Computed values

| Crystal | Case | Method | Remark | Lower limit of log10 of the uptake rate on H-terminated Si over that on SiO2 (150 °C) | Lower limit of log10 of the uptake rate on H-terminated Si over that on SiO2 (250 °C) | Lower limit of log10 of the uptake rate on H-terminated Si over that on SiO2 (350 °C) | Upper limit of log10 of the uptake rate on H-terminated Si over that on SiO2 (150 °C) | Upper limit of log10 of the uptake rate on H-terminated Si over that on SiO2 (250 °C) | Upper limit of log10 of the uptake rate on H-terminated Si over that on SiO2 (350 °C) |
|---|---|---|---|---|---|---|---|---|---|
| H-terminated Si(100)-(2×1) (one H per dimer atom) vs. a-SiO2 (4.1 OH/nm²) | initial uptake of (1,3-cyclohexadiene)(p-cymene)ruthenium with no inhibitor, precursor at 10 Pa | transition-state theory on HSE06-D3(BJ)//r2SCAN+rVV10 (no better than guessing on published processes) | r2SCAN+rVV10 missed its lab check on sticking probabilities; first steps on ideal surfaces, not a film's selectivity; one patch of a glass that a learned potential made; the limits are for a further step that takes 1 s or no time; the slab has a lower form; this approach missed its lab check on selectivity; uptake on H-terminated Si is rough; uptake on SiO2 may be too low | -13.3 | -10.4 | -8.5 | 0.9 | 3.6 | 5.4 |